{"compound": "LaNbGa", "space_group": "P4/nmm", "method": "r2SCAN", "imaginary part of the interband dielectric function at 0.5 eV": 28, "imaginary part of the interband dielectric function at 0.75 eV": 36, "imaginary part of the interband dielectric function at 1 eV": 36, "imaginary part of the interband dielectric function at 1.25 eV": 29, "imaginary part of the interband dielectric function at 1.5 eV": 25, "imaginary part of the interband dielectric function at 2 eV": 20}
{"compound": "Sc8CSe3S3", "space_group": "R-3m", "method": "r2SCAN", "imaginary part of the interband dielectric function at 0.5 eV": 40, "imaginary part of the interband dielectric function at 0.75 eV": 32, "imaginary part of the interband dielectric function at 1 eV": 23, "imaginary part of the interband dielectric function at 1.25 eV": 17, "imaginary part of the interband dielectric function at 1.5 eV": 13, "imaginary part of the interband dielectric function at 2 eV": 7.5}
{"compound": "ordered La3SbSe1.5S0.5", "space_group": "C2/m", "method": "r2SCAN+rVV10", "imaginary part of the interband dielectric function at 3 eV": 5.5, "imaginary part of the interband dielectric function at 5 eV": 7.2}
{"compound": "TiAl3C3", "space_group": "P63/mmc", "method": "r2SCAN", "imaginary part of the interband dielectric function at 3 eV": 4.3, "imaginary part of the interband dielectric function at 5 eV": 8.9}
{"compound": "CaPt4Zn4", "space_group": "P42/nmc", "method": "r2SCAN", "imaginary part of the interband dielectric function at 3 eV": 11, "imaginary part of the interband dielectric function at 5 eV": 6.1}
{"compound": "HfTiBiAs", "space_group": "P-6m2", "method": "r2SCAN", "imaginary part of the interband dielectric function at 3 eV": 18, "imaginary part of the interband dielectric function at 5 eV": 10}
{"compound": "Mg6Pd2Au", "space_group": "P42/mnm", "method": "r2SCAN", "imaginary part of the interband dielectric function at 0.5 eV": 159, "imaginary part of the interband dielectric function at 0.75 eV": 83, "imaginary part of the interband dielectric function at 1 eV": 41, "imaginary part of the interband dielectric function at 1.25 eV": 25, "imaginary part of the interband dielectric function at 1.5 eV": 18, "imaginary part of the interband dielectric function at 2 eV": 11}
{"compound": "HoNiP", "space_group": "P63/mmc", "method": "r2SCAN", "imaginary part of the interband dielectric function at 0.5 eV": 23, "imaginary part of the interband dielectric function at 0.75 eV": 18, "imaginary part of the interband dielectric function at 1 eV": 16, "imaginary part of the interband dielectric function at 1.25 eV": 15, "imaginary part of the interband dielectric function at 1.5 eV": 14, "imaginary part of the interband dielectric function at 2 eV": 13}